| Formula | Space group | Case | Theory | Remark | Result |
|---|---|---|---|---|---|
| RbLiBr₂ (1 0 0) surface | No. 71 | 4.3 Å film | r2SCAN meta-GGA | - | calculated direct band gap 5.175 eV |
| Li₃SbNi₂O₆ | No. 12 | - | HSE06 hybrid DFT | - | magnetic moment 0.33 μB/atom |
| CaZnP (1 1 0) surface | No. 12 | 3.7 Å film | r2SCAN meta-GGA | - | specific surface energy 0.98 J/m2 |
| Hf₃PtCu₂Zn₃ | No. 189 | - | r2SCAN meta-GGA | - | mean atomic volume 16.2 Å³ per atom |
| FeMn₂Pd₂Ni₃ | No. 10 | - | AM05 | not the ground state | calculated energy band gap 0.00 eV |
| Zr₅Sn₃Si | No. 193 | neutral Sn_Si center, 36-atom cell | r²SCAN+SOC | - | electronic DOS in a window of about ±0.4 eV centered on the Fermi energy 0.544 states/eV per atom |
| InGa₂Al₃As₆ | No. 25 | neutral In_As center (next to 4 Al), 24-atom cell, from the pure elements | DFT (PBEsol) | doubtful | energy of formation 3.17 eV |
| Ru3Co2Ni | P3m1 | - | DFT-LDA | doubtful: it includes the strain energy of another functional's geometry | formation energy per atom 0.11 eV/atom |
| Mg₃ZnLa₄Sn₄ | No. 12 | - | r²SCAN+SOC | - | electronic DOS in a window of about ±0.4 eV centered on the Fermi energy 0.451 states/eV per atom; formation energy referenced to the I4/mmm phases of MgLaSn and ZnLaSn 3.52 meV per atom |
| InGa₃Te₄ | No. 186 | - | HSE06+D3(BJ) | - | calculated largest gap near E_F 0.941 eV; calculated energy of the lowest unoccupied state relative to the highest occupied state 0.941 eV |
| SrCaPd₄In₂ | No. 187 | - | r²SCAN+SOC | - | electronic DOS in a window of about ±0.4 eV centered on the Fermi energy 0.442 states/eV per atom |
| Sc₆IrCo₅ (0 1 0) surface | No. 65 | 6.6 Å film | BEEF-vdW | doubtful | work function 4.16 eV |
| Ti₂RuNiGe₂ (1 0 0) surface | No. 31 | 3.8 Å film | r2SCAN meta-GGA | - | average nearest-neighbor distance 2.370 Å; film thickness measured between the outermost atomic centers 2.784 Å; separation of the closest pair of atoms 2.326 Å |
| YSc4InN6 | P-3m1 | - | HSE06 hybrid DFT | - | calculated largest gap near E_F 1.334 eV; calculated energy of the lowest unoccupied state relative to the highest occupied state 1.334 eV |
| Ca₂RhIn₃ (10-10) surface | No. 194 | 15.3 Å film | HSE06 hybrid DFT | - | calculated energy band gap 0.00 eV |
| LaPtPdIn (10-10) surface | No. 186 | 12.0 Å film | DFT (PBEsol) | - | work function 3.46 eV |
| Cd₄Zn₄S₇Se | No. 156 | In_Zn center (site 3 of 4), 1 in 12 | HSE06 hybrid DFT | - | calculated largest gap near E_F 1.528 eV; calculated energy of the lowest unoccupied state relative to the highest occupied state 0.000 eV |
| Y2IrRh3Ge4 | C222 | - | r²SCAN+rVV10 | - | electronic DOS in a window of about ±0.4 eV centered on the Fermi energy 0.426 states/eV per atom |
| PbCd₂Te₃ | No. 31 | neutral Cd_Te center (next to 1 Cd and 3 Pb), 24-atom cell | DD-RSH-CAM+SOC | - | calculated largest gap near E_F 1.020 eV; calculated energy of the lowest unoccupied state relative to the highest occupied state 1.020 eV |
| Zn2ZrTiSn2O10 | Cm | - | DFT (PBEsol) | - | hole eff. mass (directional harmonic avg.) 2.454 m0; G_H 52.11 GPa; VRH Young's modulus 140.6 GPa; Γ-point frequency of the computational cell's topmost phonon branch 719.6 cm^-1; formation energy referenced to the Cm phases of Zn₂ZrTi₃O₁₀ and Zn₂ZrSn₃O₁₀ 18.39 meV per atom; Poisson's ratio ν_H in the Hill approximation 0.349 |
| VPtS4 | C2/m | sheet, 1 layer | PBEsol+DMFT | - | maximum PM-phase persistent d-shell moment 0.704 μB; maximum equal-time d-shell moment 1.879 μB; effective mass enhancement 1.658 |
| Ca₅Pt₂ | No. 15 | - | DFT (PBEsol) | - | electronic DOS in a window of about ±0.4 eV centered on the Fermi energy 0.543 states/eV per atom |
| WTiO₄ | No. 18 | - | HSE06 hybrid DFT | - | electronic DOS in a window of about ±0.4 eV centered on the Fermi energy 0.312 states/eV per atom |
| ScAlGe | I4/mmm | - | DFT (PBEsol) | - | calculated energy band gap 0.00 eV |
| Y4ScSb5 | I4/m | (100) surface, 19.1 Å film | DFT (PBEsol) | - | calculated energy band gap 0.00 eV |
| CsBC₄N₄ | No. 15 | Ge_B center, 1 in 4 | HSE06 hybrid DFT | - | calculated largest gap near E_F 5.179 eV; calculated energy of the lowest unoccupied state relative to the highest occupied state 1.289 eV; net spin magnetization integrated over the cell 1 μB; maximum site-projected spin moment 0.085 μB |
| CdHg₂S₃ | No. 36 | - | r2SCAN meta-GGA | - | lattice parameter along the a axis 12.54 Å; unit-cell edge length b 7.244 Å; lattice constant c 6.822 Å; D_calc 6.534 g/cc; average nearest-neighbor distance 2.550 Å; separation of the closest pair of atoms 2.544 Å |
| YbCuSb₂ | No. 129 | - | HISS | - | calculated energy band gap 0.00 eV |
| YRhTe | No. 216 | - | HSEsol | - | calculated energy band gap 0.92 eV |
| Ca2Pt3CuAs4 | P-4m2 | neutral Cu-on-As antisite (site 1 of 3), 30-atom cell | OFR2 | - | electronic DOS in a window of about ±0.4 eV centered on the Fermi energy 0.407 states/eV per atom |
| Mo₂RuAl₅ | No. 123 | neutral Al_Mo center (next to 12 Al), 32-atom cell | TPSS | - | electronic DOS in a window of about ±0.4 eV centered on the Fermi energy 0.659 states/eV per atom |
| Hf₂SnS₄Se₂ | No. 8 | neutral Seᵢ center, 27-atom cell, from the pure elements | rev-vdW-DF2 | - | energy of formation 1.44 eV |